Simulation summary

Compound  Symmetry  Case  Functional  Lowest ω_opt(Γ) (< 0 if imaginary) [cm⁻¹]
TaWMoS6 (tantalum tungsten molybdenum sulfide)  -  2D sheet  PET-OMAD-S (machine-learned potential)  90.28
Pb2HfTiO6 (lead hafnium titanium oxide)  Pmm2  under biaxial strain of +1% in the (001) plane  DFT (PBEsol)  -80.75
ScGe2TaO8  I-4  -  MACE-MPA-0 (machine-learned potential)  131.1
ordered Sc0.5In0.5N  R-3m  -  MACE-MPA-0 (machine-learned potential)  87.82